Simulation summary

DD-PBE0 on HSE06 geometries predicts that Ir_{Hf} in m-hafnium oxide (charge +2, spin 3/2, about C1 symmetry, nucleus: O with 1 Ir at 1.93 Å and 2 Hf at 2.13 Å, 1.93 Å from the atom with the most spin) (remark: the ground state is unsure) has an a_iso(¹⁷O) of -4.54 MHz, an anisotropic ¹⁷O hyperfine coupling constant b (A∥ = a + 2b) of -6.41 MHz, a ¹⁷O quadrupolar coupling constant C_Q of -5.48 MHz and a Voronoi spin population of the atom of 0.133 electrons.